DFT results

[r²SCAN] tetragonal Al5CoNiRu3 [P4mm], N_i⁰ defect, 40-atom supercell: largest host-atom relaxation distance = 0.282 Å
[PBEsol] triclinic CuNi3O14V4 [P1] (remark: doubtful): formation energy = -1.73 eV/atom